Formula  System  Functional  Remark  Result
bixbyite In<sub>2</sub>O<sub>3</sub>  Sn-C pair (Sn<sub>In</sub>–C<sub>O</sub>), q = 0, S = 1/2, 6-fold coordinated In site with a mean O–In distance of 2.18 Å, approximate C1 symmetry  HSE  -  integrated spin density summed over all C sites 0.71 electrons; integrated spin density summed over all In sites 0.07 electrons; integrated spin density summed over all O sites 0.22 electrons; integrated spin density summed over all Sn sites 0.00 electrons
H<sub>2</sub>O<sub>2</sub>-mediated cleavage of the Ti–N bond in aqueous solution (O–O bond preserved, oxidised titanium nitride surface modelled as a TiF<sub>3</sub>-NHTi(OH)<sub>3</sub> cluster)  plus 3 explicit H2O, etchant conc. 1 M, route beginning with attachment of the incoming group to the metal  ωB97M-V/C-PCM//B3LYP-D4  this method missed its lab check; the change with temperature is unreliable; the metal has fewer neighbors than in many solids, so may react far more easily than its film; the metal may hold too few waters; ωB97M-V's barriers on metals are below measured ones; forms with a further bridge, which can be much lower, were left out  log10 of the reaction rate per bond in 1/s from the Eyring equation at 80 °C with 1 M etchant 8.1
amorphous In-Ga-Zn oxide (In:Ga:Zn = 1:3:6)  O vacancy holding one H (charge 0; as H on metal; the missing O was bonded to 1 In, 1 Ga and 2 Zn; nearest metals Ga at 1.9 Å, Zn at 2.0 Å, Zn at 2.3 Å, In at 2.8 Å and Ga at 3.6 Å)  LAK on r2SCAN geometries  not checked against measurements; a learned potential made the glass; it may ionize in a larger cell; this form is never the stable one in HSE06  standard deviation of the full EPR spectrum due to In, Ga and H hyperfine splittings 626.1 mT; root-mean-square width of the entire electron spin resonance spectrum arising from indium, gallium and hydrogen hyperfine interactions (neglecting the nucleus that broadens it most) 6.5 mT; spin delocalization (participation ratio, fraction of the ~150-atom cell) 0.036
perovskite cell of 8 BaTiO<sub>3</sub> units with co-substitution of 1 Ti by Zn and 2 Ba by La  zero-stress geometry with Cm symmetry, lowest-energy atomic arrangement found, axes chosen so that a<sub>pc</sub> ≤ b<sub>pc</sub> ≤ c<sub>pc</sub>  r2SCAN+rVV10  not checked against measurements; the cell is polar, so this may be a frozen ferroelectric's response; includes local shifts around the defects  polarization P from ionic displacements and formal charges 19.8 μC cm⁻²